Calculated properties

Formula  Case  Method  Remark  Result
corundum (alumina)  Be at the Al position ($\mathrm{Be_{Al}}$), net spin moment: 2 μB for charge +1, 1 μB for charge 0  HISS + one-dimensional multiphonon theory with HSE06 coupling  such values missed their lab check badly, and real capture can be far faster  σ$_p$(T = 300 K) for direct multiphonon capture of a hole at a defect of charge 0 4.5e-15 cm²
interstitial C near the interface of Al2O3 on 4H-SiC(0001)  3.1 Å into the amorphous Al2O3 from interface 1, the Si face, (0001), of 4H-SiC against Al2O3, bonded to 1 Al + 2 O at charge +2, bonded to 4 Al at charge -4, Fermi level at the VBM of 4H-SiC, against graphite  hybrid DFT (HSE06)  one site in one model; includes a wider rearrangement of the stack; its depth differs with its charge; not checked against measurements  formation energy of the -2 charge state 7.88 eV
unsupported 12-cation-layer Hf$_{0.5}$Zr$_{0.5}$O$_2$ (100) slab cleaved from the tetragonal P42/nmc phase  Miller indices referred to a 3.6 × 3.6 × 5.2 Å cell, alternating Hf and Zr planes, clean surface  r2SCAN on r2SCAN+rVV10 geometries  not checked against measurements  γ$_{surf}$ (mean of both faces) 1.38 J m⁻²; magnitude of the vacuum-level offset between the two faces 0.01 eV
perovskite BaZrO3 with 1 Sc for Zr and 1 Ta for Zr in 8 formula units  lowest arrangement found, stress-free, space group P4/mmm, pseudocubic axes a ≤ b ≤ c  PBEsol on r2SCAN+rVV10 geometries  not checked against measurements; its symmetry isn't settled  avg. O Born effective charge (BEC, aa component) -2.95 e; mean oxygen dynamical effective charge along the b axis -2.95 e; ⟨Z*$_{cc}$⟩ of O -2.93 e
gaseous InMe(NH3)  name: ammine(methyl)indium  binary-encounter-Bethe (BEB) theory on G0W0 levels//ωB97X-D3(BJ)  not checked against measurements  total electron ionization cross section at 50 eV 11.8 Å²; total electron ionization cross section at 70 eV 12.2 Å²; total electron ionization cross section at 100 eV 11.7 Å²; total electron ionization cross section at 200 eV 9.34 Å²; total electron ionization cross section at 500 eV 5.58 Å²; total electron ionization cross section at 1000 eV 3.42 Å²
w-aluminum nitride  defect pair of Y at the Al position and O at the N position ($\mathrm{Y_{Al}}$–$\mathrm{O_{N}}$), charge -1, atom: Al with 1 O at 1.76 Å and 3 N at 1.86 to 1.91 Å, 1.8 Å from the defect  r2SCAN ΔSCF  such values missed their lab check, which had only other elements  Al 2p core-level shift (CLS) referenced to the ideal bulk crystal -0.28 eV; initial-state component of the aluminum 2p XPS chemical shift, referenced to the defect-free host -0.20 eV; final-state contribution to the Al 2p core-level shift relative to the perfect crystal -0.08 eV
amorphous In-Ga-Zn oxide (In:Ga:Zn = 1:1:2)  In atom (neighbours O at 2.07, 2.12, 2.17, 2.20, 2.45 and 2.48 Å; nearest metal Ga at 3.09 Å; 4.79 Å from the defect) at an O vacancy holding one H (charge 0; as H on metal; the missing O was bonded to 2 In and 2 Zn; nearest metals In at 2.0 Å, Zn at 2.1 Å, In at 2.2 Å, Zn at 2.2 Å and Zn at 3.5 Å)  LAK on r2SCAN geometries  not checked against measurements; a learned potential made the glass; the isotropic part lacks core polarization; this form is never the stable one in HSE06  ¹¹⁵In isotropic hyperfine coupling constant 59.2 MHz; smallest-magnitude principal value of the ¹¹⁵In hyperfine tensor 58.0 MHz; middle eigenvalue of the In-115 hyperfine matrix (ordered by magnitude) 58.1 MHz; ¹¹⁵In hyperfine interaction along the principal axis of strongest coupling 61.6 MHz
H in place of one Si atom 4.2 Å below the Ru/Si-terminated CsCl-type RuSi(110) surface  H sits at the side of the vacancy, whose formation is included  RPBE on rescaled rev-vdW-DF2 geometries  the same calculation in rev-vdW-DF2 missed its lab check on pure metals  E$_f$(H_Si) with μ_H = ½ E(H$_2$, g) and μ_Si from bulk Si 1.80 eV
polar Pca2₁ orthorhombic ZrO$_2$  (101)-oriented film under +1% epitaxial (biaxial) strain, coherent switching by the shift-across (SA) path through Pbcm  r2SCAN+rVV10  not checked against measurements  energy barrier to polarisation reversal, ΔE$_b$ 148.9 meV per formula unit; half the switched polarization along c 67.9 μC cm⁻²; out-of-plane component of the spontaneous polarization (P$_s$) 48.4 μC cm⁻²
bare W(110)  Ru atom (bonded to 8 C, and to W of the surface) of intact adsorbed RuCpEt(CO)2, coverage 0.88 per nm²  RPBE ΔSCF on r2SCAN+rVV10 geometries  its lab check passed, but had no case like this; its calibration, in a metal, may not carry over; less sure for a transition metal in a compound  Ru 3d5/2 binding energy (referenced to the Fermi level, calibrated to one measured line) 280.56 eV
uncovered (111) face of palladium  O atom (in C6H5CoO; bonded to C) of the adsorbed product of the step CoCp(CO)2 → Co(C5H5)(CO)* + CO*, adsorbed at a surface density of 0.95 × 10¹⁴ per cm²  PBEsol ΔSCF on r2SCAN+rVV10 geometries  its lab check passed, but had no case like this; may be in another magnetic state; the product may have lower forms  O 1s binding energy (referenced to the Fermi level, calibrated to one measured line) 531.18 eV
amorphous Ga-Zn oxide (Ga:Zn = 1:2)  O atom (neighbours Zn at 1.92 Å (which has 4 O), Zn at 1.93 Å (4 O), Zn at 2.02 Å (3 O), Zn at 2.06 Å (5 O); 3.53 Å from the defect) at an O vacancy (charge 0; the missing O was bonded to 1 Ga and 3 Zn; nearest metals Zn at 1.7 Å, Zn at 1.8 Å, Zn at 1.9 Å, Ga at 3.0 Å and Zn at 3.2 Å)  LAK with a full core hole on r2SCAN geometries  such values missed their lab check; a learned potential made the glass; includes a lasting rearrangement of the glass  defect-induced shift of the same atom's O K-edge onset -0.24 eV; shift in the center of gravity of the O K-edge absorption relative to the same atom without the defect 0.10 eV